Computed values

crystal, space group, method, λ at the reflectance dip [nm], R at the reflectance dip [%]
MgZr2N, R3m, r2SCAN, 410, 38
NpAl3, Pm-3m, r2SCAN, 720, 53